Simulation summary

According to HSE12+SOC, the (100) surface of Ca2CdSb2 (space group Cmc21) (9.2 Å film) has an ionisation energy of 4.27 eV.

At the hybrid DFT (HSE06) level, the K2NiO2(110) surface (space group I4/mmm) (thickness t = 11.1 Å) shows an ionisation energy of 5.08 eV.

At the HISS+SOC level, the ordered BeHg0.5Zn0.5Se2(010) surface (space group Cm) (thickness t = 5.8 Å) shows an ionisation energy of 6.59 eV.

According to DFT (r2SCAN), the ordered PbS0.6Se0.4(110) surface (space group I4/mmm) (thickness t = 12.0 Å) has an ionisation energy of 4.57 eV.

At the DFT-PBEsol level, the NaGeBiTe3(11-20) surface (space group P3m1) (thickness t = 8.6 Å) shows an ionisation energy of 4.60 eV.

At the HISS level, the LiBaP(11-20) surface (space group P-6m2) (thickness t = 13.1 Å) shows an ionisation energy of 3.09 eV.

According to DFT (r2SCAN), the ordered TlBr0.8I0.2(100) surface (space group C2/m) (thickness t = 6.8 Å) has an ionisation energy of 5.66 eV.

According to hybrid DFT (HSE06), the Pb2PdCl6(001) surface (space group P21/c) (thickness t = 16.1 Å) has an ionisation energy of 7.19 eV.

According to hybrid DFT (HSE06), the Rb2CuAuCl2Br4(100) surface (space group I4/mmm) (thickness t = 11.1 Å) has an ionisation energy of 6.44 eV.

At the MS0 level, the ordered In0.2Ga0.6Al0.2P(100) surface (space group Imm2) (thickness t = 7.8 Å) shows an ionisation energy of 5.55 eV.

According to TM, an atomically thin sheet of HfZrTiS6 has an ionisation energy of 6.33 eV.

According to hybrid DFT (HSE06), the ordered Cd0.4Zn0.6S0.2Te0.8(11-20) surface (space group R3m) (thickness t = 8.6 Å) has an ionisation energy of 5.90 eV.

According to hybrid DFT (HSE06), the (001) surface of Sc4GaN5 (space group Immm) (7.8 Å film) has an ionisation energy of 3.63 eV.

According to HSE12s, the (010) surface of AgMnO4 (space group P21/c) (4.2 Å film) has an ionisation energy of 7.85 eV.

At the rVV10 level, a sheet of In2Te3 (space group P1) (2 layers) (remark: doubtful) shows an ionisation energy of 5.34 eV.

At the DFT (LDA) level, a sheet of Hf3Ti2S4Se6 shows an ionisation energy of 5.88 eV.